{"formula": "triclinic ZnInGaTe₂Se₂", "sg": "#1", "case": "temperature: 300 K", "xc": "r2SCAN+rVV10", "median heat-carrier MFP [nm]": 95, "median vg of heat-carrying phonons [km s⁻¹]": 1.9, "thermal-conductivity-weighted median phonon lifetime [ps]": 48}